Simulation summary

P3121 Te(10-10) on P4/nmm SrHCl(001) was studied in r2SCAN+rVV10 with HSE06 band edges, where its valence band offset (Te relative to SrHCl) equals 2.19 eV and its conduction band offset (Te relative to SrHCl) equals -2.44 eV.
Within r2SCAN+rVV10, Ta(110) on YF3(001) (β-YF3 structure) is found to have an interface spacing of 2.16 Å.
Within r2SCAN+rVV10 with HSE06 band edges, the trigonal silica(01-11)/rhombohedral sodium bifluoride (01-12) heterojunction is found to have a valence band offset (SiO2 relative to NaHF2) of 0.806 eV and a conduction band offset (SiO2 relative to NaHF2) of -0.741 eV.
antiperovskite AlEr3C (100) was studied in r2SCAN, where its surface energy σ equals 1.3 J/m2.
Within r2SCAN+rVV10 with HSE06 band edges, monolayer arsenene on Pt(100) (remark: the sheet didn't stay whole; this method failed a lab check: a barrier's change between two contacts, against spectra) is found to have an n-type Schottky barrier of 0.904 eV and a p-type Schottky barrier of 1.20 eV.
Within HSE06 with r2SCAN's spin-orbit shift, a tungsten sulfoselenide/PtTeS heterobilayer is found to have a theoretical band gap of PtTeS of 1.23 eV and a theoretical band gap of WSeS of 1.90 eV.
Cd5SeS4 [I-4] (carriers: holes) was studied in HSE06, where its minimum effective mass of holes over all directions at the HSE06 level equals 0.92 mₑ, its maximum effective mass of holes over all directions with the HSE06 hybrid functional equals 0.94 mₑ, its assured valence-band density of states effective mass at the HSE06 level equals 1.25 mₑ, its HSE06 hole complexity factor equals 1.6, its assured Nv*K* for holes (HSE06) equals 1.6 and its smallest HSE06-calculated vertical energy distance from the hole band to the next band near the VB edge equals 0.01 eV.
Bi2Te3 on MoS2 was studied in r2SCAN+rVV10, where its interlayer binding energy per unit area equals 15.4 meV/Å^2, its interlayer separation equals 3.49 Å and its interface dipole equals -0.0842 eV.
the AlAsSb (81.25% Sb)/AlGaSb (12.5% Al) heterojunction, coherently strained to (001)-oriented GaSb was studied in HSE06 + SOC, where its conduction band offset (Al0.125Ga0.875Sb relative to AlAs0.1875Sb0.8125) equals -0.244 eV, its valence band offset (AlAs0.1875Sb0.8125 relative to Al0.125Ga0.875Sb) equals -0.481 eV, its theoretical band gap of AlAs0.1875Sb0.8125 equals 1.44 eV and its theoretical band gap of Al0.125Ga0.875Sb equals 0.716 eV.
the tetragonal InGaP2(100) [zincblende (110)]/zircon-type calcium chromate (101) heterojunction was studied in r2SCAN+rVV10 with HSE06 band edges, where its valence band offset (InGaP2 relative to CaCrO4) equals 2.90 eV and its conduction band offset (InGaP2 relative to CaCrO4) equals 1.12 eV.
the cubic aluminum antimonide (110)/half-Heusler ZrCoBi(110) heterojunction was studied in r2SCAN+rVV10 with HSE06 band edges, where its valence band offset (AlSb relative to ZrCoBi) equals -0.357 eV and its conduction band offset (AlSb relative to ZrCoBi) equals -0.0985 eV.
the orthorhombic platinum silicide (011)/monoclinic germanium disulfide (001) interface was studied in r2SCAN+rVV10 (remark: this method failed a lab check: work of separation), where its work of separation W_sep equals 0.760 J/m2.